formula, case, theory, valence band maximum below the vacuum level [eV]
orthorhombic zinc monoantimonide(100) surface, 9.4 Å thick film, LDA, 4.98